{"compound": "GaSb:Mg (F-43m, [Mg] = 1.1×10²¹ cm⁻³, 6.25% of the Ga sublattice)", "system": "neutral dopants in a periodic supercell, undoped r2SCAN+rVV10 lattice parameters", "method": "r²SCAN", "remark": "not checked against measurements", "change from spin-orbit coupling in the Fermi level's depth in the band (undoped host with as many holes in rigid bands) [eV]": 0.197}
{"compound": "gallium mononitride (GaN)", "system": "Mo_Ga, charge +1, spin 1, about C3v symmetry, nucleus: Ga with 4 N at 1.94 to 1.98 Å, 3.27 Å from the atom with the most spin, mean of 3 alike", "method": "HSE06", "quadrupole coupling eQVzz/h of ⁶⁹Ga [MHz]": 10.6, "field-gradient asymmetry η": 0.04, "net spin on the atom (in its Voronoi cell) [electrons]": 0.011, "net s spin on the atom (in its PAW sphere) [electrons]": 0.003, "net p spin on the atom (in its PAW sphere) [electrons]": 0.006, "net d spin on the atom (in its PAW sphere) [electrons]": 0.002}